Computed values

Task: estimate the r2SCAN+rVV10 result for MoP(10-10) (P-6m2)/W(110) (Im-3m), fit 2.
Answer: ideal work of separation 4.82 J m-2, shortest film–substrate distance 2.40 Å and junction contact potential 0.423 eV

Task: estimate the r2SCAN+rVV10 result for HfSi2(010) (Cmcm)/Ca4As2O(001) (I4/mmm).
Answer: shortest film–substrate distance 2.77 Å

Task: estimate the r2SCAN with HSE06 band edges result for Si(110) covered by V5Si3.
Answer: electron barrier height 0.538 eV and hole barrier height 0.581 eV

Q: What does r2SCAN+rVV10 with HSE06 band edges give for AlSb(110) (F-43m)/BaZnO2(10-10) (P3_121)?
A: The valence band offset ΔEv (positive if lower in BaZnO2) is 2.82 eV and the conduction band offset ΔEc (positive if lower in BaZnO2) is 0.398 eV.

Q: What does r2SCAN+rVV10 give for PbTe(111) (Fm-3m)/Cs2Se3(110) (Cmc2_1)?
A: The ideal work of separation is 0.408 J m-2, the shortest film–substrate distance is 2.97 Å and the interface dipole Δ is 0.670 eV.

Task: estimate the r2SCAN+rVV10 result for Rh(110) (Fm-3m)/MgSe2(110) (Pa-3).
Answer: shortest film–substrate distance 2.37 Å and interface dipole Δ -0.321 eV

Q: What does r2SCAN+rVV10 with HSE06 band edges give for P63/mmc MoTe2(0001) on I4/mmm Ba4Sb2O(001)?
A: The valence band offset ΔEv (positive if lower in Ba4Sb2O) is -0.832 eV and the conduction band offset ΔEc (positive if lower in Ba4Sb2O) is -0.580 eV.

Task: estimate the r2SCAN+rVV10 result for Ti2InN(0001) (P6_3/mmc)/Ba3SnO(100) (Pm-3m), fit 3.
Answer: ideal work of separation 1.98 J m-2, shortest film–substrate distance 2.69 Å and junction contact potential 1.82 eV

Task: estimate the r2SCAN+rVV10 with HSE06 band edges result for Fm-3m Ag(111) on P-3c1 Mg4Nb2O9(0001) (remark: this method failed a lab check: a barrier's change between two metals on one substrate).
Answer: electron barrier height 2.07 eV and hole barrier height 3.18 eV

Task: estimate the r2SCAN+rVV10 result for ScPt3(100) (Pm-3m)/TiN(100) (Fm-3m).
Answer: ideal work of separation 2.39 J m-2, shortest film–substrate distance 2.30 Å and junction contact potential 2.47 eV

Q: What does r2SCAN with HSE06 band edges give for Si(001) covered by Cr?
A: The electron barrier height is 0.491 eV and the hole barrier height is 0.628 eV.
Measurements on Cr on Si find a Schottky barrier for electrons of 0.61 eV (n-type Si) and a Schottky barrier for holes of 0.5 eV (300 K, p-type, approximate).

Task: estimate the r2SCAN+rVV10 result for Pt2Si3(0001) (P6_3/mmc)/Pd2Si(0001) (P-62m).
Answer: ideal work of separation 3.27 J m-2, shortest film–substrate distance 2.25 Å and junction contact potential 0.308 eV

Task: estimate the r2SCAN+rVV10 result for ThOTe(001) (P4/nmm)/Ga2O3(100) (C2/m).
Answer: ideal work of separation 0.343 J m-2, shortest film–substrate distance 3.19 Å and interface dipole Δ -0.384 eV

Task: estimate the r2SCAN+rVV10 result for Pb(100) (Fm-3m)/ZrGeO4(001) (I4_1/a).
Answer: shortest film–substrate distance 2.94 Å and interface dipole Δ 0.0759 eV

Q: What does r2SCAN+rVV10 with HSE06 band edges give for F-43m ZnSe(100) on P42/mnm MgF2(100)?
A: The valence band offset ΔEv (positive if lower in MgF2) is 5.84 eV and the conduction band offset ΔEc (positive if lower in MgF2) is -1.45 eV.

Task: estimate the a dielectric-dependent hybrid+SOC result for the interface of β-Ga1.25Al0.75O3 with β-AlGaO3, coherently strained to (001)-oriented β-Al1.5Ga0.5O3.
Answer: conduction band offset ΔEc (positive if lower in β-Ga1.25Al0.75O3) 0.292 eV, theoretical band gap of β-Ga1.25Al0.75O3 6.11 eV and theoretical band gap of β-AlGaO3 6.47 eV

Q: What does r2SCAN+rVV10 with HSE06 band edges give for LiCl(100) (Fm-3m)/In4Sn3O12(001) (P-1)?
A: The valence band offset ΔEv (positive if lower in In4Sn3O12) is -0.348 eV and the conduction band offset ΔEc (positive if lower in In4Sn3O12) is 4.77 eV.

Q: What does r2SCAN+rVV10 with HSE06 band edges give for Pnma Sb2Se3(100) on R3m BaTiO3(11-20)?
A: The valence band offset ΔEv (positive if lower in BaTiO3) is 1.54 eV and the conduction band offset ΔEc (positive if lower in BaTiO3) is -0.787 eV.

Task: estimate the r2SCAN meta-GGA result for an amorphous SiO2–HfO2 dielectric stack incorporating a layer of Ag–Eu–O with cation fractions of 75% Ag and 25% Eu (remark: a learned potential made the glass).
Answer: Vth change -0.990 V, increase in total thickness (Δd) 2.13 Å and formation energy per cation from the crystalline oxide -0.026 eV

Q: What does r2SCAN+rVV10 give for a vertical WSeS/BiTeI heterostructure of monolayers?
A: The binding energy per unit area is 13.5 meV/Å^2, the van der Waals gap is 3.52 Å and the interface dipole Δ is 0.0258 eV.

Task: estimate the r2SCAN+rVV10 result for Sb(0001) (R-3m)/GeS(100) (Pnma) (remark: this method failed a lab check: work of separation).
Answer: ideal work of separation 0.345 J m-2

Task: estimate the r2SCAN+rVV10 result for I41md NbP(101) on R-3m Ba2NF(0001).
Answer: shortest film–substrate distance 2.09 Å and interface dipole Δ 1.89 eV

Task: estimate the r2SCAN+rVV10 result for La2O2Te(103) (I4/mmm)/Ca4As2O(101) (I4/mmm).
Answer: ideal work of separation 1.18 J m-2, shortest film–substrate distance 2.21 Å and interface dipole Δ 0.297 eV

Task: estimate the r2SCAN+rVV10 with HSE06 band edges result for Cu2MgSiSe4(010) (Pmn2_1)/CuInS2(101) (I-42d).
Answer: valence band offset ΔEv (positive if lower in CuInS2) -0.173 eV and conduction band offset ΔEc (positive if lower in CuInS2) 0.755 eV